First-principles data

hydroxylated m-HfO2(-111) with 2.3 terminal and 2.3 bridging OH groups per nm², reaction O-H* + SiMe3(NHSiMe3) → O-SiMe3* + SiMe3(NH2) (first ligand exchange), 1.31 nm² supercell | RPBE//r2SCAN+rVV10 (remark: r2SCAN+rVV10 missed its lab check on barriers; a higher saddle may lie on the way; a more strongly bound state lies off this path; other bonds change too; the barrier may be largely the molecule's release from another site) | activation energy with respect to the adsorbed reactant: 0.69 eV
reaction MoH2Cp2* → MoH2(cyclo[CCHCHCHCH])(Cp)* + H* on Mo(321) precovered with 10.8 NH per nm², supercell area of 1.67 nm² | rev-vdW-DF2 (remark: this method missed its lab check on clean surfaces' barriers; a pose with a barely broken bond is lower; an adsorbed state may be short-lived) | activation barrier relative to the adsorbed reactant: 0.97 eV
a-Sn-Zn-O (Sn:Zn = 1:1) containing an H_i defect, simulation cell of 155 atoms, sample ID 2 | r2SCAN (remark: a learned potential made the glass; not checked against measurements; the RPA puts such levels lower in energy; corrected for the glass's own relaxation) | depth of the (+1/-1) level below the conduction band edge with each charge state at its most stable site and only the hydride counted at -1: -1.07 eV
interstitial H in amorphous In-Sn-Zn oxide (In:Sn:Zn = 3:1:2), 18 sampled sites that can trap electrons, Fermi level at the conduction band minimum | DD-PBE0 (remark: a learned potential made the glass; not checked against measurements) | share of sites most stable in charge state +1: 100 %
acid-assisted Si–H hydrolysis of SiF3-H in water (acid: H3O⁺), 3 additional explicit water molecules, 1 M etchant, associative mechanism | DLPNO-CCSD(T)/CBS//B3LYP-D4 plus ωB97M-V/SMD solvation (remark: this method missed its lab check; probably too high, as the hydronium must stay beside the bond) | effective activation Gibbs energy at 25 °C (maximum rise above the lowest preceding minimum, reactants included): 117.0 kJ mol⁻¹ | log10 of the pseudo-first-order Eyring rate constant per bond in s⁻¹ at 25 °C and 1 mol/L etchant: -7.7
adsorbed CH3CH2OH on the iridium (111) surface already bearing 1.9 methylcyclopentadienyl groups per square nanometer, supercell area of 1.61 nm² | rev-vdW-DF2 | longest carbon-hydrogen bond length in the adsorbate: 1.11 Å | length of the C–C bond in the adsorbed state: 1.51 Å | intramolecular C–O bond length of the adsorbed species: 1.45 Å | intramolecular O–H bond length of the adsorbed species: 0.99 Å
rutile tin(IV) oxide, Zn-Zn pair (Zn_Sn–Zn_Sn), charge -3, spin 1/2, about Cs symmetry, nucleus: Sn with 6 O at 2.01 to 2.10 Å, 3.69 Å from the atom with the most spin | DD-PBE0 on HSE06 geometries | Voronoi atomic spin population ρ: 0.000 electrons
single Co atom adsorbed on the pristine β-Si3N4(0001) surface | r2SCAN+rVV10 (remark: the surface is metastable, as it has a lower form) | minimum adatom–N distance at the TS of the lowest-barrier hop: 1.88 Å | vertical distance above the clean surface's outermost atom at the saddle of the minimum-barrier hop: 0.84 Å | QTAIM (Bader) charge at the saddle point of the lowest-barrier hop: 0.52 e | absolute Hirshfeld spin moment of the adatom at the saddle point of the easiest hop: 2.36 Bohr magnetons
Zr in P63/mmc, interstitial F, most stable site, F next to 6 Zr, F taken from F2 gas | PBEsol on rescaled r2SCAN geometries (remark: not checked against measurements) | solution energy E_sol excluding zero-point energy: -3.76 eV | ZPE-corrected solution energy (ZPE from r2SCAN): -3.74 eV
HfZrO4 (hafnium zirconate) in Pc, Ta-Sr pair (Ta_Hf–Sr_Hf), polar orthorhombic phase, Hf and Zr in alternate (001) planes, charge -2, spin 1/2, about C1 symmetry, nucleus: Ta with 7 O at 2.02 to 2.33 Å, part of the defect and with the most spin | HSE06 (remark: transition-metal guests' couplings missed their lab check; much of the isotropic part may be the PAW potential's error; the PAW potential made test molecules' isotropic parts too large; the orbital term is left out, and may be large; the isotropic part lacks core polarization; in a test radical the isotropic part was over 25% off the all-electron value) | principal ¹⁸¹Ta HFCC (lowest in magnitude): -360 MHz | principal ¹⁸¹Ta HFCC (second largest in magnitude): -411 MHz | ¹⁸¹Ta hyperfine tensor principal value of largest magnitude: -612 MHz
Al0.75Sc0.25N, layered hexagonal, buckling suppressed by constraint, Si dopant on 6.25% and compensating V_cation on 2.08% of cation sites, 0% biaxial strain relative to the wurtzite phase's (0001) plane, one Al32Sc12Si3N48 SQS cell | r2SCAN+rVV10 (remark: not checked against measurements) | total energy difference with respect to the wurtzite-phase film: 284.1 meV per formula unit
(001)-cut slab of alpha-PbO2-type GeO2 (Pbcn) with 10 cationic layers and vacuum on both sides, orientation given in the axes of a 4.3 × 5.3 × 4.8 Å cell, both faces clean | r2SCAN+rVV10 (remark: not checked against measurements; the k-mesh can miss a band edge) | mean ionization potential (IP) of the top and bottom surfaces: 9.10 eV | electron affinity referenced to the mean vacuum level of the two surfaces: 6.12 eV